BiCr2TaO8 (space group Cmmm)
functional: r2SCAN+U
mean Bader basin volume (Bi): 12.7 Å³
mean Bader basin volume (Cr): 7.9 Å³
mean Bader basin volume (Ta): 8.9 Å³
mean Bader basin volume (O): 12.3 Å³

monoclinic Cu₂MgCa₂ (space group C2/c, no. 15)
functional: r²SCAN
field gradient Vzz (Ca): 1.32 ×10²¹ V/m²
field gradient's asymmetry (Ca): 0.86
quadrupole coupling size (Ca): 1.30 MHz
highest NQR line (Ca): 0.257 MHz
field gradient Vzz (Mg): -0.74 ×10²¹ V/m²
field gradient's asymmetry (Mg): 0.85

orthorhombic CuCeCaSe₃ (space group Cmcm, no. 63)
functional: r2SCAN+rVV10
nearest neighbours (Cu–Se): 2.43 Å
nearest neighbours (Ce–Se): 2.94 Å
nearest neighbours (Ca–Se): 3.00 Å

tetragonal AlPt₉Nb₂ (space group P4/mmm, no. 123)
functional: r²SCAN
calculated band gap: 0.0 eV

monoclinic Cu₃Pt₄Mg₂ (space group C2/m, no. 12)
functional: r²SCAN
states at the Fermi level per eV per atom of its element (Pt 5d): 0.32
states at the Fermi level per eV per atom of its element (Cu 3d): 0.12

orthorhombic SnRbH₃ (space group Pnma, no. 62)
functional: r²SCAN
mean Bader basin volume (Rb): 29.8 Å³
mean Bader basin volume (Sn): 34.0 Å³
mean Bader basin volume (H): 13.7 Å³

orthorhombic CrCoO₄ (space group Cmcm, no. 63)
functional: r2SCAN+U
elastic constant (C11): 219 GPa
elastic constant (C12): 59.3 GPa
elastic constant (C13): 64.9 GPa
elastic constant (C22): 121 GPa
elastic constant (C23): 34.3 GPa
elastic constant (C33): 107 GPa

rhombohedral InMg₃Sc₄ (space group R3̄m, no. 166)
functional: r²SCAN
reflectance (450 nm): 52 %
reflectance (550 nm): 54 %
reflectance (633 nm): 56 %
reflectance (650 nm): 56 %